Calculated properties

## YCo2Zn10 (space group C2/m), neutral point defect V_Zn (14-fold site), 26-atom cell
DFT-PBEsol results
remark: doubtful: it relaxed to a cell whose proportions differ from the given one's by over 8%
electronic density of states near the Fermi level (within about 0.4 eV): 0.532 states/eV per atom
degree of spin polarisation around EF: -22.09 %
total magnetic moment per cell: 4.106 μB
maximum spin magnetic moment on a single atom: 1.137 μB

## CrRu2Pt3 (space group Amm2)
r²SCAN-L results
electronic density of states near the Fermi level (within about 0.4 eV): 1.122 states/eV per atom

## ScMoCr4 (space group F-43m), Co substituting for Cr, 25% Co
DFT-r2SCAN results
electronic density of states near the Fermi level (within about 0.4 eV): 1.148 states/eV per atom

## Cu7Zn (space group Fm-3m), point defect Au_Zn, 1 in 4
HISS results
electronic density of states near the Fermi level (within about 0.4 eV): 0.202 states/eV per atom

## Ba3Mg2In7 (space group R-3m)
r²SCAN+SOC results
electronic density of states near the Fermi level (within about 0.4 eV): 0.432 states/eV per atom

## TiNbMoAl (space group P4mm)
DFT-HSE06 results
electronic density of states near the Fermi level (within about 0.4 eV): 0.373 states/eV per atom

## HfAuIn (space group I4/mmm)
DFT-r2SCAN results
electronic density of states near the Fermi level (within about 0.4 eV): 0.291 states/eV per atom

## MgMnPt2 (space group P4/mmm), point defect Fe_Mn, 1 in 8
DFT-PBEsol results
remark: not the ground state
electronic density of states near the Fermi level (within about 0.4 eV): 0.404 states/eV per atom
degree of spin polarisation around EF: -14.15 %
total magnetic moment per cell: 35.58 μB
maximum spin magnetic moment on a single atom: 3.950 μB

## CaPd4Ga2Al (space group R-3m)
vdW-DF-cx results
remark: doubtful
electronic density of states near the Fermi level (within about 0.4 eV): 0.359 states/eV per atom

## XA-type Fe2CoSi
HSE03 results
remark: doubtful: the cells may be in different spin or electronic states, so their differences needn't come from the stated change
electronic density of states near the Fermi level (within about 0.4 eV): 0.562 states/eV per atom
degree of spin polarisation around EF: -48.93 %

## AgTlO2 (space group R-3m), point defect Au_Ag, 11.1% Au
AM05 results
electronic density of states near the Fermi level (within about 0.4 eV): 0.318 states/eV per atom

## Hf6GaBi2 (space group P-62m)
DFT-r2SCAN results
electronic density of states near the Fermi level (within about 0.4 eV): 0.353 states/eV per atom

## Ba5Au2Ga (space group Fmmm), point defect Cu_Au, 1 in 8
DFT-HSE06 results
electronic density of states near the Fermi level (within about 0.4 eV): 0.827 states/eV per atom

## alpha-niobium hemicarbide (space group Pnma), point defect Ta_Nb (site 2 of 2), 1 in 16
DFT-r2SCAN results
electronic density of states near the Fermi level (within about 0.4 eV): 0.363 states/eV per atom

## Ba2SrAu (space group P4/mmm)
DFT-HSE06 results
electronic density of states near the Fermi level (within about 0.4 eV): 0.876 states/eV per atom

## Fe3Co3Pt2Ni2 (space group Pm)
DFT-PBEsol results
electronic density of states near the Fermi level (within about 0.4 eV): 0.950 states/eV per atom
degree of spin polarisation around EF: -46.76 %
maximum spin magnetic moment on a single atom: 2.815 μB